Q: What does ωB97M-V/C-PCM//B3LYP-D4 give for aqueous Si-N bond scission in Si(NH2)2(OH)-N(SiH3)2 (a cluster representing silicon nitride) by HF in the presence of H3O⁺ (3 additional explicit water molecules, 1 M preassociated etchant, associative pathway) (remark: this method missed its lab check; in ωB97M-V/SMD it lies below a neighboring minimum, so is no barrier from that side)?
A: The free energy of the H-transfer transition state TS4 relative to the isolated reactants at 25 °C is -93.2 kJ mol⁻¹.

Task: estimate the ωB97M-V/SMD//B3LYP-D4 result for Ge–O bond cleavage in GeF3-OGe(OH)3 (a cluster model of GeO2) by H3PO4 in aqueous solution (3 extra explicit H2O, [etchant] = 1 M, associative pathway) (remark: this method missed its lab check).
Answer: free energy of the Ge–O bond-breaking transition state TS4 relative to the isolated reactants at 25 °C -10.5 kJ mol⁻¹ and ΔG_PC relative to isolated reactants (T = 25 °C) -53.4 kJ mol⁻¹